First-principles data

compound & symmetry & system & method & remark & result \\
\hline
AlGa$_{3}$NP$_{3}$ & R3m & - & PET-MAD-S 1.6 (machine-learned potential) & - & polycrystalline shear modulus in the Voigt-Reuss-Hill approximation 53.45 GPa; modulus of elasticity (Hill average) 134.8 GPa; elastic stiffness coefficient c$_{11}$ 164.4 GPa; elastic stiffness coefficient c$_{12}$ 62.17 GPa; elastic stiffness coefficient c$_{13}$ 45.83 GPa; elastic stiffness coefficient c$_{33}$ 211.8 GPa \\
Ni$_{4}$PtCo$_{4}$ & I4/mmm & - & EAM (force field) & - & polycrystalline shear modulus in the Voigt-Reuss-Hill approximation 68.03 GPa; modulus of elasticity (Hill average) 181.8 GPa; elastic stiffness coefficient c$_{11}$ 301.8 GPa; elastic stiffness coefficient c$_{12}$ 94.94 GPa; elastic stiffness coefficient c$_{13}$ 161.5 GPa; elastic stiffness coefficient c$_{33}$ 229.2 GPa \\
Hg$_{2}$Ba$_{2}$AsSbF$_{2}$ & P4mm & - & PET-MAD-S 1.6 (machine-learned potential) & doubtful: the cell is unstable against strain in DFT & polycrystalline shear modulus in the Voigt-Reuss-Hill approximation 16.46 GPa; modulus of elasticity (Hill average) 43.32 GPa; elastic stiffness coefficient c$_{11}$ 76.49 GPa; elastic stiffness coefficient c$_{12}$ 20.61 GPa; elastic stiffness coefficient c$_{13}$ 32.86 GPa; elastic stiffness coefficient c$_{33}$ 40.41 GPa \\
InBa$_{2}$Te$_{4}$ & P2$_{1}$/m & - & PET-OMAD-S (machine-learned potential) & - & polycrystalline shear modulus in the Voigt-Reuss-Hill approximation 11.90 GPa; modulus of elasticity (Hill average) 30.90 GPa; ν$_{H}$ 0.298; polycrystalline longitudinal sound velocity 2.665 km/s; transverse wave speed c$_{T}$ in a polycrystalline solid 1.430 km/s; elastic Debye temperature θ$_{D}$ 143.1 K \\
Ag$_{4}$Pd$_{4}$Mg & I4/mmm & - & PET-OMat-S (machine-learned potential) & - & polycrystalline shear modulus in the Voigt-Reuss-Hill approximation 41.79 GPa; modulus of elasticity (Hill average) 111.7 GPa; elastic stiffness coefficient c$_{11}$ 191.3 GPa; elastic stiffness coefficient c$_{12}$ 61.78 GPa; elastic stiffness coefficient c$_{13}$ 91.65 GPa; elastic stiffness coefficient c$_{33}$ 148.7 GPa \\
Al$_{4}$CuAg$_{2}$ & R3m & - & MACE-MPA-0 (machine-learned potential) & - & polycrystalline shear modulus in the Voigt-Reuss-Hill approximation 28.98 GPa; modulus of elasticity (Hill average) 78.22 GPa; elastic stiffness coefficient c$_{11}$ 113.5 GPa; elastic stiffness coefficient c$_{12}$ 67.83 GPa; elastic stiffness coefficient c$_{13}$ 64.26 GPa; elastic stiffness coefficient c$_{33}$ 170.5 GPa \\
CuNi$_{2}$Co$_{3}$ & C2/m & - & SevenNet-0 (machine-learned potential) & - & polycrystalline shear modulus in the Voigt-Reuss-Hill approximation 55.87 GPa; modulus of elasticity (Hill average) 152.6 GPa; ν$_{H}$ 0.366; polycrystalline longitudinal sound velocity 5.444 km/s; transverse wave speed c$_{T}$ in a polycrystalline solid 2.504 km/s; elastic Debye temperature θ$_{D}$ 376.5 K \\
CrRbCs$_{2}$F$_{6}$ & Fm$\bar{3}$m & - & HSEsol & - & polycrystalline shear modulus in the Voigt-Reuss-Hill approximation 16.16 GPa; modulus of elasticity (Hill average) 42.59 GPa; elastic stiffness coefficient c$_{11}$ 81.15 GPa; elastic stiffness coefficient c$_{12}$ 17.77 GPa; elastic stiffness coefficient c$_{44}$ 9.93 GPa; largest local magnetic moment (spin contribution) 2.561 μB \\
Y$_{4}$SeTe$_{2}$ & R$\bar{3}$m & - & MACE-MPA-0 (machine-learned potential) & - & polycrystalline shear modulus in the Voigt-Reuss-Hill approximation 29.56 GPa; modulus of elasticity (Hill average) 74.88 GPa; elastic stiffness coefficient c$_{11}$ 90.04 GPa; elastic stiffness coefficient c$_{12}$ 22.09 GPa; elastic stiffness coefficient c$_{13}$ 43.07 GPa; elastic stiffness coefficient c$_{33}$ 87.69 GPa \\
IrMnCaGe$_{2}$ & I$\bar{4}$m2 & - & SevenNet-l3i5 (machine-learned potential) & - & polycrystalline shear modulus in the Voigt-Reuss-Hill approximation 31.54 GPa; modulus of elasticity (Hill average) 83.75 GPa; elastic stiffness coefficient c$_{11}$ 123.9 GPa; elastic stiffness coefficient c$_{12}$ 56.91 GPa; elastic stiffness coefficient c$_{13}$ 62.48 GPa; elastic stiffness coefficient c$_{33}$ 117.8 GPa \\
AgNi4Sn & F-43m & - & SevenNet-l3i5 (machine-learned potential) & - & polycrystalline shear modulus in the Voigt-Reuss-Hill approximation 43.28 GPa; modulus of elasticity (Hill average) 119.6 GPa; elastic stiffness coefficient c$_{11}$ 212.9 GPa; elastic stiffness coefficient c$_{12}$ 145.1 GPa; elastic stiffness coefficient c$_{44}$ 50.95 GPa; ν$_{H}$ 0.381 \\
Al$_{2}$Co$_{4}$MnCr & R$\bar{3}$m & - & PET-OMat-S (machine-learned potential) & - & polycrystalline shear modulus in the Voigt-Reuss-Hill approximation 96.88 GPa; modulus of elasticity (Hill average) 248.1 GPa; elastic stiffness coefficient c$_{11}$ 343.1 GPa; elastic stiffness coefficient c$_{12}$ 124.2 GPa; elastic stiffness coefficient c$_{13}$ 97.95 GPa; elastic stiffness coefficient c$_{33}$ 367.9 GPa \\
Ga$_{3}$W$_{2}$Ti & Cmmm & - & MACE-MPA-0 (machine-learned potential) & - & polycrystalline shear modulus in the Voigt-Reuss-Hill approximation 43.98 GPa; modulus of elasticity (Hill average) 122.0 GPa; ν$_{H}$ 0.387; polycrystalline longitudinal sound velocity 4.638 km/s; transverse wave speed c$_{T}$ in a polycrystalline solid 1.995 km/s; elastic Debye temperature θ$_{D}$ 268.3 K \\
AgAu$_{2}$La$_{8}$ & C2/m & - & PET-MAD-S 1.6 (machine-learned potential) & - & polycrystalline shear modulus in the Voigt-Reuss-Hill approximation 9.89 GPa; modulus of elasticity (Hill average) 26.77 GPa; ν$_{H}$ 0.354; polycrystalline longitudinal sound velocity 2.365 km/s; transverse wave speed c$_{T}$ in a polycrystalline solid 1.124 km/s; elastic Debye temperature θ$_{D}$ 119.7 K \\
TiTcNiAl & F-43m & - & PET-OMat-S (machine-learned potential) & - & polycrystalline shear modulus in the Voigt-Reuss-Hill approximation 87.12 GPa; modulus of elasticity (Hill average) 224.4 GPa; elastic stiffness coefficient c$_{11}$ 287.6 GPa; elastic stiffness coefficient c$_{12}$ 120.8 GPa; elastic stiffness coefficient c$_{44}$ 89.70 GPa; ν$_{H}$ 0.288 \\
Al$_{2}$Si$_{2}$O$_{7}$ & Fd$\bar{3}$m & - & DFT-PBEsol & - & polycrystalline shear modulus in the Voigt-Reuss-Hill approximation 98.19 GPa; modulus of elasticity (Hill average) 262.5 GPa; elastic stiffness coefficient c$_{11}$ 595.0 GPa; elastic stiffness coefficient c$_{12}$ 104.5 GPa; elastic stiffness coefficient c$_{44}$ 47.33 GPa \\
TaSiP & P4/nmm & - & SevenNet-l3i5 (machine-learned potential) & - & polycrystalline shear modulus in the Voigt-Reuss-Hill approximation 81.18 GPa; modulus of elasticity (Hill average) 216.0 GPa; elastic stiffness coefficient c$_{11}$ 245.2 GPa; elastic stiffness coefficient c$_{12}$ 161.4 GPa; elastic stiffness coefficient c$_{13}$ 189.1 GPa; elastic stiffness coefficient c$_{33}$ 434.8 GPa \\
Rb2Sn2AsBi & P3m1 & on the lattice of Rb2Sn2SbBi & DFT-PBEsol & - & polycrystalline shear modulus in the Voigt-Reuss-Hill approximation 10.92 GPa; modulus of elasticity (Hill average) 26.90 GPa; elastic stiffness coefficient c$_{11}$ 33.25 GPa; elastic stiffness coefficient c$_{12}$ 10.02 GPa; elastic stiffness coefficient c$_{13}$ 9.34 GPa; elastic stiffness coefficient c$_{33}$ 27.25 GPa \\
AgMgBa$_{6}$ & I4/mmm & - & PET-OMat-S (machine-learned potential) & - & polycrystalline shear modulus in the Voigt-Reuss-Hill approximation 7.30 GPa; modulus of elasticity (Hill average) 17.76 GPa; elastic stiffness coefficient c$_{11}$ 19.07 GPa; elastic stiffness coefficient c$_{12}$ 8.10 GPa; elastic stiffness coefficient c$_{13}$ 5.99 GPa; elastic stiffness coefficient c$_{33}$ 16.29 GPa \\
HgCu$_{2}$SiSe$_{4}$ & I$\bar{4}$2m & - & DFT-r2SCAN & - & polycrystalline shear modulus in the Voigt-Reuss-Hill approximation 25.66 GPa; modulus of elasticity (Hill average) 68.23 GPa; elastic stiffness coefficient c$_{11}$ 90.21 GPa; elastic stiffness coefficient c$_{12}$ 56.78 GPa; elastic stiffness coefficient c$_{13}$ 56.04 GPa \\
ordered HgS$_{0.2}$Te$_{0.8}$ & Imm2 & - & DFT-PBEsol & - & polycrystalline shear modulus in the Voigt-Reuss-Hill approximation 14.21 GPa; modulus of elasticity (Hill average) 38.46 GPa; ν$_{H}$ 0.354; polycrystalline longitudinal sound velocity 2.824 km/s; transverse wave speed c$_{T}$ in a polycrystalline solid 1.343 km/s; elastic Debye temperature θ$_{D}$ 140.8 K \\
PtFeSb$_{6}$ & C2/m & - & PET-OMat-S (machine-learned potential) & - & polycrystalline shear modulus in the Voigt-Reuss-Hill approximation 51.58 GPa; modulus of elasticity (Hill average) 128.7 GPa; ν$_{H}$ 0.248; polycrystalline longitudinal sound velocity 4.361 km/s; transverse wave speed c$_{T}$ in a polycrystalline solid 2.525 km/s; elastic Debye temperature θ$_{D}$ 284.7 K \\
Ag3Zn8 & C2/m & - & PET-OMat-S (machine-learned potential) & - & polycrystalline shear modulus in the Voigt-Reuss-Hill approximation 13.34 GPa; modulus of elasticity (Hill average) 37.87 GPa; ν$_{H}$ 0.420; polycrystalline longitudinal sound velocity 3.438 km/s; transverse wave speed c$_{T}$ in a polycrystalline solid 1.278 km/s; elastic Debye temperature θ$_{D}$ 172.6 K \\
ordered Nb$_{2}$WSi$_{1.5}$Ge$_{0.5}$ & Immm & - & PET-MAD-S 1.6 (machine-learned potential) & - & polycrystalline shear modulus in the Voigt-Reuss-Hill approximation 109.2 GPa; modulus of elasticity (Hill average) 275.9 GPa; highest Γ-point phonon frequency of the simulation cell 447.6 1/cm; total energy with respect to the Amm2-ordered phase -0.906 meV/atom; ν$_{H}$ 0.264; polycrystalline longitudinal sound velocity 5.936 km/s \\